First-principles data

optB88-vdW//rev-vdW-DF2 run on Cp overlayer on the mixed Co/Si-terminated (110) face of CoSi₂, slab area 1.21 × 10⁻¹⁴ cm² per cell (remark: not checked against measurements) finished: mean formation energy per adsorbate (0.8 per nm², against CH4(g) and H2(g)) = 4.90 eV, mean formation energy per adsorbate (1.6 per nm², against CH4(g) and H2(g)) = 5.16 eV, mean formation energy per adsorbate (2.5 per nm², against CH4(g) and H2(g)) = 5.21 eV, mean formation energy per adsorbate (3.3 per nm², against CH4(g) and H2(g)) = 5.30 eV, mean formation energy per adsorbate (4.1 per nm², against CH4(g) and H2(g)) = 5.64 eV
r2SCAN+rVV10//rev-vdW-DF2 run on Br adlayer on the Si-terminated t-WSi₂(112) surface, slab area 1.24 × 10⁻¹⁴ cm² per cell (remark: not checked against measurements) finished: mean formation energy per adsorbate (0.8 per nm², against Br2(g)) = -2.25 eV, mean formation energy per adsorbate (3.2 per nm², against Br2(g)) = -2.16 eV, mean formation energy per adsorbate (4.8 per nm², against Br2(g)) = -2.10 eV
RPBE//rev-vdW-DF2 run on layer of C adatoms on tetragonal MoSi₂(110) with Mo/Si termination, slab area 1.25 × 10⁻¹⁴ cm² per cell (remark: not checked against measurements; the surface itself rearranges; at best metastable in rev-vdW-DF2; may be far too high, as forms that rebuild the surface were set aside) finished: mean formation energy per adsorbate (9.6 per nm², against CH4(g) and H2(g)) = 2.85 eV
rev-vdW-DF2 run on RhAl(110) slab with Al/Rh termination and a CH₃C adsorbate layer, slab area 1.01 × 10⁻¹⁴ cm² per cell (remark: not checked against measurements) finished: mean formation energy per adsorbate (7.9 per nm², against CH4(g) and H2(g)) = 2.55 eV, mean formation energy per adsorbate (8.9 per nm², against CH4(g) and H2(g)) = 2.67 eV, mean formation energy per adsorbate (9.9 per nm², against CH4(g) and H2(g)) = 2.76 eV
r2SCAN+rVV10//rev-vdW-DF2 run on Al₃Sc(111) slab with Al/Sc termination and a CHC adsorbate layer, slab area 1.16 × 10⁻¹⁴ cm² per cell (remark: not checked against measurements; the surface itself rearranges; at best metastable in rev-vdW-DF2; lies above a mixture of thinner and denser layers in rev-vdW-DF2; may be far too high, as forms that rebuild the surface were set aside) finished: mean formation energy per adsorbate (7.7 per nm², against CH4(g) and H2(g)) = 3.70 eV
RPBE//rev-vdW-DF2 run on CH₃O/γ-TiAl(110) (Al-terminated), slab area 1.37 × 10⁻¹⁴ cm² per cell (remark: not checked against measurements; at best metastable in rev-vdW-DF2; may be far too high, as forms that rebuild the surface were set aside) finished: mean formation energy per adsorbate (17.5 per nm², against CH4(g), H2O(g) and H2(g)) = 2.65 eV
RPBE//rev-vdW-DF2 run on an adlayer of CN on Mo(110), 1.12 nm² cell finished: mean formation energy per adsorbate (6.2 per nm², against CH4(g), NH3(g) and H2(g)) = 1.45 eV, mean formation energy per adsorbate (7.1 per nm², against CH4(g), NH3(g) and H2(g)) = 1.52 eV
optB88-vdW//rev-vdW-DF2 run on Si/Ti-terminated (131) surface of C54-type TiSi₂ with an adsorbed CHC layer (lattice constants a < b < c), slab area 1.11 × 10⁻¹⁴ cm² per cell (remark: not checked against measurements; the surface itself rearranges; lies above a mixture of thinner and denser layers in rev-vdW-DF2) finished: mean formation energy per adsorbate (7.2 per nm², against CH4(g) and H2(g)) = 3.14 eV
rev-vdW-DF2 run on atomic oxygen adsorbate layer on the Sc/Si-terminated ScSi(010) slab (bulk cell with c < a < b), slab area 1.16 × 10⁻¹⁴ cm² per cell (remark: not checked against measurements; the surface itself rearranges) finished: mean formation energy per adsorbate (13.8 per nm², against O2(g)) = -4.31 eV
r2SCAN+rVV10//rev-vdW-DF2 run on W(110) slab with a SiH₃ adsorbate layer, slab area 1.14 × 10⁻¹⁴ cm² per cell (remark: at best metastable in rev-vdW-DF2) finished: mean formation energy per adsorbate (5.3 per nm², against SiH4(g) and H2(g)) = -2.69 eV, mean formation energy per adsorbate (6.1 per nm², against SiH4(g) and H2(g)) = -2.46 eV, mean formation energy per adsorbate (7.0 per nm², against SiH4(g) and H2(g)) = -2.08 eV
rev-vdW-DF2 run on an adlayer of Cp on Ni(111), 1.32 nm² cell (remark: not checked against measurements; at best metastable in rev-vdW-DF2) finished: mean formation energy per adsorbate (3.8 per nm², against CH4(g) and H2(g)) = 5.01 eV
rev-vdW-DF2 run on an adlayer of CN on Si-terminated NiSi2(111), 1.15 nm² cell (remark: not checked against measurements; the surface itself rearranges; may be far too high, as forms that rebuild the surface were set aside) finished: mean formation energy per adsorbate (15.6 per nm², against CH4(g), NH3(g) and H2(g)) = 2.98 eV
RPBE//rev-vdW-DF2 run on CHC adsorbed on Ru/Si-terminated CsCl-type RuSi(110), slab area 0.97 × 10⁻¹⁴ cm² per cell (remark: not checked against measurements; lies above a mixture of thinner and denser layers in rev-vdW-DF2) finished: mean formation energy per adsorbate (8.2 per nm², against CH4(g) and H2(g)) = 4.55 eV
r2SCAN+rVV10//rev-vdW-DF2 run on adlayer of EtCp on Rh(111), slab area 1.01 × 10⁻¹⁴ cm² per cell (remark: not checked against measurements; a forced packing, past saturation; the slab's lower magnetic state isn't used) finished: mean formation energy per adsorbate (4.0 per nm², against CH4(g) and H2(g)) = 6.46 eV
RPBE//rev-vdW-DF2 run on Ir(211) slab with a CN adsorbate layer, slab area 1.09 × 10⁻¹⁴ cm² per cell (remark: the surface itself rearranges) finished: mean formation energy per adsorbate (14.6 per nm², against CH4(g), NH3(g) and H2(g)) = 3.66 eV
optB88-vdW//rev-vdW-DF2 run on layer of atomic iodine adsorbed on the β-Mo₂N(001) face terminated by both molybdenum and nitrogen, slab area 1.08 × 10⁻¹⁴ cm² per cell (remark: not checked against measurements) finished: mean formation energy per adsorbate (6.5 per nm², against I2(g)) = -2.14 eV
rev-vdW-DF2 run on Co(0001) slab with an OH adsorbate layer, slab area 0.85 × 10⁻¹⁴ cm² per cell (remark: not checked against measurements) finished: mean formation energy per adsorbate (1.2 per nm², against H2O(g) and H2(g)) = -0.57 eV, mean formation energy per adsorbate (4.7 per nm², against H2O(g) and H2(g)) = -0.45 eV, mean formation energy per adsorbate (7.1 per nm², against H2O(g) and H2(g)) = -0.39 eV, mean formation energy per adsorbate (9.4 per nm², against H2O(g) and H2(g)) = -0.36 eV
rev-vdW-DF2 run on CN/RhSi(011) adlayer system with Si termination (MnP-type, b < a < c), slab area 1.58 × 10⁻¹⁴ cm² per cell (remark: not checked against measurements; the surface itself rearranges; at best metastable in rev-vdW-DF2) finished: mean formation energy per adsorbate (11.4 per nm², against CH4(g), NH3(g) and H2(g)) = 3.09 eV
rev-vdW-DF2 run on Ru(0001) slab with a CH₃C adsorbate layer, slab area 1.02 × 10⁻¹⁴ cm² per cell (remark: a forced packing, past saturation) finished: mean formation energy per adsorbate (12.8 per nm², against CH4(g) and H2(g)) = 1.95 eV
r2SCAN+rVV10//rev-vdW-DF2 run on F adlayer on the Si-terminated Mo₅Si₃(110) surface, slab area 1.01 × 10⁻¹⁴ cm² per cell (remark: not checked against measurements; the surface itself rearranges; at best metastable in rev-vdW-DF2; may be far too high, as forms that rebuild the surface were set aside) finished: mean formation energy per adsorbate (17.9 per nm², against F2(g)) = -3.66 eV
RPBE//rev-vdW-DF2 run on an adlayer of atomic Cl on Si-terminated IrSi(011) (axes b < a < c), 1.57 nm² cell (remark: not checked against measurements; the surface itself rearranges; may be far too high, as forms that rebuild the surface were set aside) finished: mean formation energy per adsorbate (12.7 per nm², against Cl2(g)) = -0.71 eV, mean formation energy per adsorbate (13.3 per nm², against Cl2(g)) = -0.61 eV
rev-vdW-DF2 run on an adlayer of HfCp on Si-terminated HfSi(210) (axes b < c < a), 1.07 nm² cell (remark: not checked against measurements; a forced packing, past saturation) finished: mean formation energy per adsorbate (5.6 per nm², against Hf(s), CH4(g) and H2(g)) = 5.34 eV
optB88-vdW//rev-vdW-DF2 run on CoSi(100) slab with Co/Si termination and a SiH adsorbate layer, slab area 1.17 × 10⁻¹⁴ cm² per cell (remark: not checked against measurements; at best metastable in rev-vdW-DF2) finished: mean formation energy per adsorbate (11.1 per nm², against SiH4(g) and H2(g)) = -0.43 eV
rev-vdW-DF2 run on layer of surface-bound NH on (021)-oriented ZrSi₂ with silicon termination (unit cell with c < a < b), slab area 0.92 × 10⁻¹⁴ cm² per cell (remark: not checked against measurements; the surface itself rearranges) finished: mean formation energy per adsorbate (8.7 per nm², against NH3(g) and H2(g)) = -0.62 eV, mean formation energy per adsorbate (10.9 per nm², against NH3(g) and H2(g)) = -0.58 eV, mean formation energy per adsorbate (13.1 per nm², against NH3(g) and H2(g)) = -0.48 eV
optB88-vdW//rev-vdW-DF2 run on atomic Si overlayer on the Al-terminated (001) plane of theta-phase CuAl₂, slab area 1.46 × 10⁻¹⁴ cm² per cell (remark: not checked against measurements; the surface itself rearranges) finished: mean formation energy per adsorbate (10.9 per nm², against SiH4(g) and H2(g)) = 0.11 eV
optB88-vdW//rev-vdW-DF2 run on TiN(100) slab with N/Ti termination and a NH₂ adsorbate layer, slab area 1.07 × 10⁻¹⁴ cm² per cell (remark: not checked against measurements) finished: mean formation energy per adsorbate (0.9 per nm², against NH3(g) and H2(g)) = -0.44 eV, mean formation energy per adsorbate (3.7 per nm², against NH3(g) and H2(g)) = -0.49 eV, mean formation energy per adsorbate (5.6 per nm², against NH3(g) and H2(g)) = -0.50 eV, mean formation energy per adsorbate (7.5 per nm², against NH3(g) and H2(g)) = -0.49 eV, mean formation energy per adsorbate (9.3 per nm², against NH3(g) and H2(g)) = -0.46 eV, mean formation energy per adsorbate (11.2 per nm², against NH3(g) and H2(g)) = -0.42 eV
rev-vdW-DF2 run on ε-TaN(101̄1) slab with a layer of C adatoms on its N-terminated surface, slab area 1.12 × 10⁻¹⁴ cm² per cell (remark: not checked against measurements) finished: mean formation energy per adsorbate (0.9 per nm², against CH4(g) and H2(g)) = 1.76 eV, mean formation energy per adsorbate (3.6 per nm², against CH4(g) and H2(g)) = 1.87 eV
RPBE//rev-vdW-DF2 run on an adlayer of atomic F on Al-terminated Al3Ta(110), 1.4 nm² cell (remark: not checked against measurements; the surface itself rearranges; may be far too high, as forms that rebuild the surface were set aside) finished: mean formation energy per adsorbate (15.1 per nm², against F2(g)) = -3.98 eV, mean formation energy per adsorbate (18.6 per nm², against F2(g)) = -3.85 eV, mean formation energy per adsorbate (20.1 per nm², against F2(g)) = -3.81 eV
RPBE//rev-vdW-DF2 run on adsorbed N(CH₃)₂ on the Ni-terminated (100) surface of δ-Ni₂Si (axis setting b < a < c), slab area 1.05 × 10⁻¹⁴ cm² per cell (remark: not checked against measurements; a forced packing, past saturation) finished: mean formation energy per adsorbate (6.7 per nm², against CH4(g), NH3(g) and H2(g)) = 3.69 eV
rev-vdW-DF2 run on layer of adsorbed CH₃CH(CH₂)CH₃ on aluminum-terminated Al₃Ti (110), slab area 1.4 × 10⁻¹⁴ cm² per cell (remark: not checked against measurements; lies above a mixture of thinner and denser layers in rev-vdW-DF2) finished: mean formation energy per adsorbate (1.4 per nm², against CH4(g) and H2(g)) = 2.24 eV, mean formation energy per adsorbate (2.1 per nm², against CH4(g) and H2(g)) = 2.23 eV
r2SCAN+rVV10//rev-vdW-DF2 run on layer of adsorbed (CH₃)₃CN on silicon-terminated NbSi₂ (101̄2), slab area 2.05 × 10⁻¹⁴ cm² per cell (remark: not checked against measurements) finished: mean formation energy per adsorbate (0.5 per nm², against CH4(g), NH3(g) and H2(g)) = 1.86 eV, mean formation energy per adsorbate (1.0 per nm², against CH4(g), NH3(g) and H2(g)) = 1.83 eV, mean formation energy per adsorbate (1.5 per nm², against CH4(g), NH3(g) and H2(g)) = 1.89 eV, mean formation energy per adsorbate (2.0 per nm², against CH4(g), NH3(g) and H2(g)) = 1.91 eV, mean formation energy per adsorbate (2.4 per nm², against CH4(g), NH3(g) and H2(g)) = 1.98 eV, mean formation energy per adsorbate (2.9 per nm², against CH4(g), NH3(g) and H2(g)) = 2.08 eV